crystal & space group & system & method & result \\
\hline
tetragonal ordered AlP$_{0.5}$Sb$_{0.5}$ & #115 & (110) plane strained biaxially by +1% & r2SCAN meta-GGA & lattice constant a 4.112 Å; lattice constant c 5.897 Å; density 3.442 g/cm³; mean distance to the nearest neighbour 2.486 Å; shortest distance from P to its first shell of neighbours 2.438 Å; longest distance from P to its first shell of neighbours 2.438 Å \\
monoclinic Ba$_6$Se$_3$TeS$_2$ & #12 & (001) plane strained biaxially by -2% & r2SCAN meta-GGA & lattice constant a 14.53 Å; lattice constant b 6.539 Å; lattice constant c 9.515 Å; density 4.852 g/cm³; mean distance to the nearest neighbour 3.221 Å; shortest distance from Se to its first shell of neighbours 3.266 Å \\